DFT results

Compound, Symmetry, Method, Result
Si₅C, I4̄m2, vdW-DF-cx, DOS near EF (about ±0.4 eV) 0.088 states/eV per atom
Y₂ScLaO₆, Cm, optB88-vdW, ΔHf -3.84 eV/atom